Computed values

* SiH2(OCH3)2 + AlH3 → SiH3OCH3 + AlH2(CH3O) TS (ligand exchange, gas phase), singlet pathway: ωB97X-D3(BJ) r(Al–O) for the bond being formed 1.80 angstrom, Mayer bond order between the bond-forming Al and O atoms 0.69